DFT results

Compound & Space group & Case & Theory & Result & measured \\
\hline
ScZr2O3 & P-62m & (10-10) surface & r2SCAN & surface energy 1.78 J/m2 & - \\
trigonal indium suboxide & P$\bar{3}$m1 & - & r2SCAN+U & volume 20.6 Å³/atom & - \\
orthorhombic nickel fluoride & Pbcn & - & r2SCAN+rVV10 & calculated band gap 3.21 eV & NiF2 (P42/mnm): band gap 9.0 eV \\
tetragonal Ni1 W3 & P4/mmm & - & r2SCAN & density 17.41 g/cm³; energy above competing phases 44 meV/atom; cohesive energy 7.12 eV/atom; states at Fermi level 0.36 per eV per atom & - \\
cubic B1 Cl1 In2 La6 & Fm$\bar{3}$m & - & HSEsol & net moment 0.00 μB/atom & - \\
triclinic Au1 Se3 & P$\bar{1}$ & - & optB86b-vdW & net moment 0.00 μB/atom & - \\
Co3TeO5 & I4/mmm & - & r2SCAN+U+rVV10 & energy of formation -0.95 eV/atom & - \\
orthorhombic Al1 O4 V2 & Imma & - & r2SCAN+U & bulk modulus 167 GPa & - \\
orthorhombic Cr1 Ru1 Y1(1 2 1) & Imma & - & r2SCAN & surface energy 1.62 J/m2 & - \\
CuNi4Se5 & R3m & - & r2SCAN+rVV10 & density 6.95 g/cm³; energy above competing phases 38 meV/atom; cohesive energy 4.03 eV/atom; states at Fermi level 0.32 per eV per atom & - \\
zinc-blende magnesium telluride & - & - & r2SCAN+rVV10 & density 3.78 g/cm³; energy above competing phases -492 meV/atom; cohesive energy 3.19 eV/atom & MgTe (phase not stated): cohesive energy 571 kJ/mol, or 2.96 eV per atom (heats of formation); MgTe (wurtzite, P63mc): density 3.85 g/cm³ \\
Mn2PdBi2 & P3m1 & - & r2SCAN+rVV10 & density 9.44 g/cm³; energy above competing phases 149 meV/atom; cohesive energy 3.38 eV/atom; states at Fermi level 0.32 per eV per atom & - \\
B-tantalum pentoxide & C2/c & - & r2SCAN+rVV10 & density 8.87 g/cm³; energy above competing phases -132 meV/atom; cohesive energy 7.55 eV/atom & Ta2O5 (phase not stated): density 8.02 g/cm³; Ta2O5 (rhombic): cohesive energy 7.1745 eV per atom (0 K) \\
tetragonal Ag1 Al3 As2 Se2 & P$\bar{4}$m2 & - & r2SCAN & net moment 0.00 μB/atom & - \\
monoclinic Ba1 Bi1 Lu1 O6 Sr1 & Pc & - & r2SCANh & calculated band gap 3.37 eV & - \\
CrMoF7 & C2/c & - & r2SCAN+U+rVV10 & net moment 0.00 μB/atom & - \\
tetragonal Al5 Au3 Mg1 & P4/nmm & - & r2SCAN & net moment 0.00 μB/atom & - \\
AlPO4 & Cm & - & DD-RSH-CAM & calculated excess of the least direct gap over the band gap by DD-RSH-CAM 0.48 eV & - \\
Ni7Fe22O40 & P2 & - & r2SCAN+U & net moment 0.35 μB/atom & - \\
LaMg2MnP3 & P63/mmc & - & r2SCAN+rVV10 & net moment 0.00 μB/atom & - \\
cubic Ba2 Li1 O6 Tc1 & Fm$\bar{3}$m & - & r2SCAN & shear modulus 49 GPa; Young's modulus 126 GPa & - \\
rhombohedral Al3 C3 V1 & R3m & double counting: fixed, bands: r2scan, kelvin: 600 & r2SCAN+DMFT at 600 K with a fixed double counting, paramagnetic & paramagnet's gap by DMFT 0.0 eV; paramagnet's largest lasting local moment along one axis by DMFT 1.02 μB; largest instantaneous local moment along one axis by DMFT 1.95 μB & - \\
Ba2YRuO6 & Fm-3m & - & r2SCAN & energy of formation -2.75 eV/atom & - \\
Au2VSb & C2/m & - & r2SCAN+rVV10 & density 12.20 g/cm³; energy above competing phases 126 meV/atom; cohesive energy 3.86 eV/atom; states at Fermi level 0.45 per eV per atom & - \\